Computed values

r2SCAN+rVV10 gives the reaction Sr-O + H2 → Sr-H + H-O of one molecule with one Sr-O bond in vitreous SrTiO₃ (at one 2.47 Å bond picked for a low product, with the attacked Sr bonded to 8 O, and the leaving O to 1 Ti and 2 Sr at angles of 102° and 117° to the bond, before the molecule comes) (remark: a learned potential made the glass) a net atomic charge on the attacked Sr (Bader) of 1.65 e and an atoms-in-molecules (AIM) net charge of the leaving oxygen of -1.17 e.